r2SCAN+rVV10+SOC gives Ga₃N₂As [P3m1] (-2% biaxial strain in the (10-10) plane) a mean atomic volume of 14.2 Å³ per atom.
DFT-HSE06 predicts that Rb2ZrCl2Br4 [C2/m] (+2% uniaxial strain along [010]) has a calculated energy band gap of 4.09 eV.